formula & case & functional & remark & position of the +2/0 charge transition level relative to the valence-band maximum of 4H-SiC [eV] \\
\hline
O vacancy with added 2 H near the interface of SiO2 on the polar faces of 4H-SiC & 0.9 Å into the amorphous SiO2 from interface 1, the Si face, (0001), of 4H-SiC against SiO2 & HSE & one site in one model; the passivant doesn't stay bonded at the defect; this method missed its lab check & 1.06 \\